Calculated properties

1. gaseous Mo(CO)3(PMe3), name: tricarbonyl(trimethylphosphine)molybdenum: binary-encounter-Bethe (BEB) theory on G0W0 levels//ωB97X-D3(BJ) (remark: not checked against measurements) peak total electron-impact ionization cross section 30.0 Å², electron energy at the peak of the ionization cross section 74 eV
2. gaseous Zn(dmae), name: (2-dimethylaminoethoxo)zinc: binary-encounter-Bethe (BEB) theory on Hartree-Fock orbitals with an ωB97M-V threshold (remark: this method missed its lab check) peak total electron-impact ionization cross section 16.4 Å²